Calculated properties

Task: estimate the non-SCC DFTB+LJ (tight binding) result for BN (space group P-6m2) (remark: doubtful).
Answer: hole effective mass (harmonic mean over directions) 0.963 m₀